DFT results

- intermediate minimum on the potential energy surface for the gas-phase ligand exchange W(CH3)3Br2 + Al(CH3)3 → W(CH3)4Br + Al(CH3)2Br, doublet, old and new bonds simultaneously present: PW6B95-D3(BJ)//ωB97X-D3(BJ) (ωB97X-V for some structures) (remark: not checked against measurements; strong spin-orbit coupling is left out) H(298 K) − ΣH(free reactants, 298 K) -35.5 kJ mol⁻¹
- reactant complex of the gas-phase abstraction Cu(dmap)2 + OH → Cu(CH3N(CH3)CHCH(CH3)O)(dmap) + H2O, singlet; dmap: 1-dimethylamino-2-propoxide: PW6B95-D3(BJ)//ωB97X-D3(BJ) (remark: not checked against measurements) H(298 K) − ΣH(free reactants, 298 K) -78.7 kJ mol⁻¹
- pre-reactive complex for the protonolysis reaction Ga(C2H5)2Cl + HCl → Ga(C2H5)Cl2 + C2H6 in the gas phase, multiplicity: singlet: r2SCAN-D4//ωB97X-D3(BJ) (remark: not checked against measurements) H(298 K) − ΣH(free reactants, 298 K) -28.8 kJ mol⁻¹
- pre-reactive complex for the protonolysis reaction RhF6 + HCl → RhClF5 + HF in the gas phase, S = 3/2: PBE0-D3(BJ)//ωB97X-D3(BJ) (remark: not checked against measurements) H(298 K) − ΣH(free reactants, 298 K) 20.2 kJ mol⁻¹
- the reactant complex of the gas-phase oxidative addition Co(CO)3 + CH4 → CoH(CH3)(CO)3, doublet: PW6B95-D3(BJ)//ωB97X-D3(BJ) (remark: not checked against measurements) H(298 K) − ΣH(free reactants, 298 K) 7.4 kJ mol⁻¹
- product complex of the gas-phase ligand exchange Ti(CH3)2Cp2 + AlCl3 → Ti(CH3)Cp2Cl + Al(CH3)Cl2, multiplicity: singlet: PW6B95-D3(BJ)//ωB97X-D3(BJ) (remark: not checked against measurements) H(298 K) − ΣH(free reactants, 298 K) -146.1 kJ mol⁻¹
- product complex of the vapor-phase ligand redistribution Ta(CH3)2I3 + Al(CH3)3 → Ta(CH3)3I2 + Al(CH3)2I, multiplicity: singlet: r2SCAN-D4//ωB97X-D3(BJ) (remark: not checked against measurements) H(298 K) − ΣH(free reactants, 298 K) -56.5 kJ mol⁻¹
- the product complex of the gas-phase ligand exchange Nb(CH3)3F2 + Al(CH3)3 → Nb(CH3)4F + Al(CH3)2F, singlet: r2SCAN-D4//ωB97X-D3(BJ) (remark: not checked against measurements) H(298 K) − ΣH(free reactants, 298 K) -74.4 kJ mol⁻¹
- reactant complex of the gas-phase ligand exchange Sb(N(CH3)2)3 + AlCl3 → Sb(N(CH3)2)2Cl + Al(N(CH3)2)Cl2, multiplicity: singlet: r2SCAN-D4//ωB97X-D3(BJ) (remark: not checked against measurements) H(298 K) − ΣH(free reactants, 298 K) -180.6 kJ mol⁻¹
- initial complex of HfI4 with Ga(CH3)3 on the gas-phase ligand-exchange pathway to Hf(CH3)I3 + Ga(CH3)2I, multiplicity: singlet: ωB97M-V//ωB97X-D3(BJ) (remark: not checked against measurements) H(298 K) − ΣH(free reactants, 298 K) -39.9 kJ mol⁻¹
- reactant complex of the gas-phase silylation Ru(Me-amd)2(CO)2 + SiH2Cl2 → Ru(Me-amd)(SiHCl2)(CO)2 + HMe-amd, singlet; HMe-amd: N,N'-dimethylacetamidine, Me-amd: N,N'-dimethylacetamidinate: r2SCAN-D4//ωB97X-D3(BJ) (remark: not checked against measurements) H(298 K) − ΣH(free reactants, 298 K) -12.0 kJ mol⁻¹
- pre-reactive complex for the protonolysis reaction WCl5 + CH3CH2OH → W(CH3CH2O)Cl4 + HCl in the gas phase, doublet state: PW6B95-D3(BJ)//ωB97X-D3(BJ) (remark: not checked against measurements; strong spin-orbit coupling is left out) H(298 K) − ΣH(free reactants, 298 K) -82.6 kJ mol⁻¹